Computed values

PBE0-D3(BJ) on r²SCAN+rVV10 geometries gives one triplet O2 molecule in amorphous As2Se3 network (at the bottleneck of one simulation cell, centered 2.22 Å from the nearest atom of the unperturbed glass, shortest guest–host contact O···As 2.83 Å) (remark: not checked against measurements; a learned potential made the glass; the search can miss sites where the gas takes an electron or reacts; what the saddle joins is unconfirmed; one of the path's saddles is unconfirmed, so the barrier may be too low; the top is approximate, as no saddle converged) an overall permeation barrier along the optimal minimum-energy path (MEP) through the glass, referenced to the isolated gas species of 0.69 eV and a percolation barrier for diffusion through the glass, measured from the deepest site of 0.85 eV.

r2SCAN meta-GGA gives an In atom (bonded to 6 O; 3.52 Å from the defect) at an O vacancy holding one H (charge -1; as H on metal; the missing O was bonded to 2 In and 2 Zn; nearest metals Zn at 1.7 Å, In at 2.2 Å, Zn at 2.3 Å, In at 2.6 Å and Zn at 3.7 Å) in amorphous In-Ga-Zn-O (In:Ga:Zn = 3:1:1) (remark: not checked against measurements; a learned potential made the glass; it may ionize in a larger cell; metals trap two of the electrons, and in HSE06 such forms are almost never as stable as charge +1; without the cell's charged background, about 0.2 eV higher per unit of positive charge; with the core hole its sign may differ) an initial-state In 1s core-level shift (CLS) from the mean In binding energy in the defect-free film of -0.31 eV and a ΔEB(In 1s, initial state) with respect to the same site in the defect-free cell of -0.39 eV.

r²SCAN+rVV10 predicts that the etch step HF(g) → F (on 3 Ti) + H (on 3 Ti) (HF breaking its H-F bond) on bare TiN(111), ending in Ti (0.93 nm² cell) (remark: its electronic state is in doubt; r2SCAN+rVV10's magnetism here may be an artefact) has a r(F-H) at the TS, bond broken of 1.08 Å and a ν_imag of the transition state (lower bound) of 439 cm⁻¹.

ωB97M-V/C-PCM//B3LYP-D4 gives the aqueous oxidation of the Ga-As bond of Ga(OH)2(H2O)-AsH2 (a cluster model of GaAs) by Br2 (3 further explicit waters, etchant at 1 mol/L, multistep oxidation) (remark: this method missed its lab check; rough, as its top isn't a saddle; the metal has fewer neighbors than in many solids, so may react far more easily than its film; the metal may hold too few waters; ωB97M-V's barriers on metals are below measured ones) an effective activation Gibbs energy at 25 °C (maximum rise above the lowest preceding minimum, reactants included) of 10.6 kJ mol⁻¹ and a log10 of the per-bond transition state theory rate in s⁻¹ at 25 °C in 1 M etchant of 10.9.

r2SCAN meta-GGA gives the (V_Hf + Ti_Hf) complex in hafnon (hafnium(IV) silicate) (energetically preferred configuration in each charge state) (remark: not checked against measurements) a lowest eigenvalue of the elastic dipole tensor in charge state -2, with the Fermi level at the VBM (positive for lattice expansion) of -7.7 eV, a median eigenvalue of Pij for q = -2 and EF = Ev (positive = lattice expansion) of 4.3 eV and a P1 in the -2 charge state for EF = Ev (elastic dipole principal values ordered P1 ≥ P2 ≥ P3, positive for dilatation of the crystal) of 6.8 eV.

PBEsol ΔSCF on r²SCAN+rVV10 geometries gives a Mo atom (bonded to 4 N, and to 2 O of the surface) of intact adsorbed Mo(NMe2)4 on amorphous HfO2 with 6.7 OH per nm² (coverage 0.84 per nm²) (remark: not checked against measurements; one small patch, and a learned potential made the glass; a lower magnetic state wasn't used; at best metastable, as a reacted form is lower; less sure for a transition metal in a compound) a core-level Mo 3d5/2 binding-energy shift (relative to Mo bonded to 4 N in gaseous Mo(NMe2)4) of -0.08 eV.

r²SCAN ΔSCF on r²SCAN+rVV10 geometries gives a surface Ga atom (bonded to 3 As, and to O of the adsorbate; 0.4 Å below the adsorbate-free surface's top heavy atom) beside reacted H2O2 (split into OH (on As) and OH (on Ga)) on pristine In0.5Ga0.5As(110) (surface concentration Γ = 0.69 nm⁻²) (remark: its lab check passed, but had no case like this; the alloy is an ordered stand-in; its calibration, in a metal, may not carry over; other products may be lower) a Ga 2p3/2 BE (vs. E_vac of the adsorbate-free surface, one-point calibration to experiment) of 1121.33 eV.

harmonic transition-state theory on rev-vdW-DF2 gives the reaction ScCl3* + Si* → ScCl2* + SiCl* on Sc/Si-terminated ScSi(010) (axes c < a < b) (remark: this method missed its lab check on barriers; a bond is so stretched that an adsorbate may be little more than its pieces; close to its periodic image, so may depend on the cell's size) a common logarithm of the rate constant of the back reaction in s⁻¹ per site, at 300 °C and unit coverages of 5.7.

r2SCAN meta-GGA predicts that an ordered alloy with Se substituting for 1 of 16 Mo atoms in molybdenum [Im-3m] (Mo15Se (Pm-3m), neutral cell) has an average lattice parameter a referred to the host unit cell of 3.150 Å.

optB88-vdW//rev-vdW-DF2 gives Si2H6* + Br* → SiH3SiH2* + HBr* on Si-terminated Mo3Si(110) with a Br precoverage of 7.4 per nm² (supercell area of 1.35 nm²) (remark: the same calculation in rev-vdW-DF2 missed its lab check on clean surfaces' barriers; the layer rearranges into a higher form than its reference, and a lower one may exist; the barrier may be too low, as DFT didn't follow the whole path) an Ea relative to separately adsorbed reactants of 1.45 eV.

DD-PBE0 on HSE06 geometries gives Au on Si's site next to interstitial vanadium (V, which isn't a vacancy) in diamond cubic Si [Fd-3m] (charge -1, spin 3/2, about C3v symmetry, nucleus: Si with 4 Si at 2.35 to 2.36 Å, 6.09 Å from the atom with the most spin, mean of 6 alike) (remark: sensitive to the k-mesh) a net spin within the atom's Voronoi cell of -0.006 electrons.

r2SCAN meta-GGA gives interstitial H (charge -1; with two electrons trapped on metals) in amorphous ternary oxide containing indium and zinc in a mole ratio of 1 to 5 (remark: not checked against measurements; a learned potential made the glass; with the core hole its sign may differ; most sites may ionize in a larger cell; some sites include a lasting rearrangement of the glass; most sites are probably less stable than at charge +1) a 1σ scatter in the initial-state O 1s XPS binding-energy shift among 24 sites, each averaged over the O within 4 Å of the defect other than hydroxyl O, relative to the same atoms without it of 0.08 eV.